Simulation summary

According to SCAN, Ti substituting for Zr in C15 ZrMo2 in Fd-3m (1 in 8) has a DOS near EF (about ±0.4 eV) of 0.602 states/eV per atom.

At the DFT-PBEsol level, a Bi_{V} center in hexagonal C1 N2 Nb2 V1 in P-6m2 (1 in 4) shows a DOS near EF (about ±0.4 eV) of 0.471 states/eV per atom.

At the DFT-PBE level, a Te_{P} center in trigonal Mo1 P1 in P3m1 (under -0.8% of biaxial strain in the (0001) plane, 1 in 18) shows a DOS near EF (about ±0.4 eV) of 0.387 states/eV per atom.

At the DFT-PBE level, Y substituting for Hf (next to 6 Si and 4 Ta) in HfTaSi in Amm2 (25% Y) (remark: doubtful: the average over energy may be far from the value at the Fermi level itself, and can even change the other way) shows a DOS near EF (about ±0.4 eV) of 0.678 states/eV per atom.

At the DFT-PBE level, rhombohedral Au1 Pd1 in R-3m (under +0.8% of biaxial strain in the (0001) plane ({111} on the underlying cubic axes)) (remark: doubtful) shows a DOS near EF (about ±0.4 eV) of 0.677 states/eV per atom.

According to PBE+U, rhombohedral Cu1 Ge2 In1 O6 in R3 has a DOS near EF (about ±0.4 eV) of 0.043 states/eV per atom.

According to DFT-r2SCAN, Mn substituting for Ni (site 3 of 3) in CuNiS2 in P3m1 (1 in 9) (remark: doubtful) has a DOS near EF (about ±0.4 eV) of 0.405 states/eV per atom, a spin polarization ratio near the Fermi energy of 3.32 %, a net spin magnetization integrated over the cell of 3.421 μB and a maximum atom-resolved spin moment of 3.444 μB.

According to rVV10, a Ta_{Nb} center in hexagonal Mo1 Nb1 Se2 Te2 in P-6m2 (1 in 4) (remark: doubtful) has a DOS near EF (about ±0.4 eV) of 0.464 states/eV per atom.

At the DFT-PBEsol level, a neutral Vac_{Sb} center in hexagonal As1 Ni2 Sb1 in P-6m2 (32-atom cell) shows a DOS near EF (about ±0.4 eV) of 0.582 states/eV per atom.

According to DFT-PBEsol, a nanosheet of Cr1 Ni1 O4 has a DOS near EF (about ±0.4 eV) of 0.470 states/eV per atom, a spin polarization ratio near the Fermi energy of 67.92 % and a maximum atom-resolved spin moment of 1.813 μB.

According to DFT-PBE, monoclinic C5 Ge1 Pb1 Si4 Sn1 in Pm (remark: doubtful) has a DOS near EF (about ±0.4 eV) of 0.131 states/eV per atom.

At the optB88-vdW level, a Ge_{Si} center in tetragonal Co1 Ni1 Si4 in P4/mmm (under -1% of biaxial strain in the (001) plane, 1 in 16) shows a DOS near EF (about ±0.4 eV) of 0.192 states/eV per atom.

At the LAK level, a Li_{Ag} center in CuPt-type PtAg (12.5% Li) shows a DOS near EF (about ±0.4 eV) of 0.374 states/eV per atom.

At the DFT (LDA) level, a Bi_{Mo} center in hexagonal Mo1 S4 Ta1 in P-6m2 (1 in 4) shows a DOS near EF (about ±0.4 eV) of 0.493 states/eV per atom.

According to DFT-PBEsol, monoclinic Ge3 Ni4 Si1 in Pm has a DOS near EF (about ±0.4 eV) of 0.329 states/eV per atom.

According to DFT-PBEsol, a neutral H_{i} center in rhombohedral Sb (32-atom cell) (remark: doubtful) has a DOS near EF (about ±0.4 eV) of 0.274 states/eV per atom.

At the DFT (LDA) level, a neutral Vac_{Hf} center in tetragonal Ge1 Hf2 in I4/mcm (under -2% of biaxial strain in the (001) plane, 24-atom cell) shows a DOS near EF (about ±0.4 eV) of 0.690 states/eV per atom.

At the PBE+D3(BJ) level, hexagonal Sb1 Se4 V1 in P-6m2 shows a DOS near EF (about ±0.4 eV) of 0.512 states/eV per atom, a spin polarization ratio near the Fermi energy of -11.35 % and a maximum atom-resolved spin moment of 0.930 μB.

According to DFT-PBE, trigonal Co1 Fe1 Ni1 Pd1 in P31m has a DOS near EF (about ±0.4 eV) of 1.034 states/eV per atom, a spin polarization ratio near the Fermi energy of -67.16 %, a maximum atom-resolved spin moment of 2.930 μB and a NiFe2Co–NiPd2Co mixing energy (P-6m2 endmembers as reference) of -31.00 meV per atom.

According to DFT-PBEsol, a neutral Vac_{Pd} center in orthorhombic Pd1 Pt1 W1 in Imm2 (under -1.2% of biaxial strain in the (001) plane (on the ordered crystal's own axes), 27-atom cell) has a DOS near EF (about ±0.4 eV) of 0.552 states/eV per atom.

According to DFT (LDA), N substituting for S (next to 3 Ti) in TiMoS4 in P-6m2 (1 in 16) (remark: doubtful: the average over energy may be far from the value at the Fermi level itself, and can even change the other way) has a DOS near EF (about ±0.4 eV) of 0.196 states/eV per atom.

According to rev-vdW-DF2, a neutral Nb vacancy in HfTaNbC3 in P3m1 (24-atom cell) has a DOS near EF (about ±0.4 eV) of 0.261 states/eV per atom.

According to DFT-r2SCAN, Zn substituting for Ti in B2 RuTi in Pm-3m (25% Zn) has a DOS near EF (about ±0.4 eV) of 0.599 states/eV per atom.

At the DFT-PBEsol level, monoclinic Ge1 Si3 Ti1 Zr1 in C2 shows a DOS near EF (about ±0.4 eV) of 0.347 states/eV per atom.